Calculated properties

r2SCAN meta-GGA gives ordered Hf<sub>0.5</sub>Ti<sub>0.5</sub>O<sub>2</sub> (P2<sub>1</sub>/c) a theoretical density of 7.52 g/cm3, an energy above the convex hull of competing phases of 47 meV per atom and an energy of cohesion of 7.25 eV atom⁻¹. In the lab, Hf0.5Ti0.5O2 (Pbcn) shows a density of 7.21 g/cm³.

r2SCAN meta-GGA predicts that Ac<sub>2</sub>BeO<sub>4</sub> (P2<sub>1</sub>/c) has a theoretical density of 9.10 g/cm3, an energy above the convex hull of competing phases of 3 meV per atom and an energy of cohesion of 6.59 eV atom⁻¹.

HSE06 hybrid DFT gives Ac<sub>2</sub>O<sub>3</sub> (P-3m1) a calculated E<sub>g</sub> (direct) of 5.21 eV and a calculated energy gap including spin-orbit interaction of 4.80 eV.

r2SCAN meta-GGA predicts that Hf3Al3N (Fd-3m) has a calculated energy gap of 0.00 eV.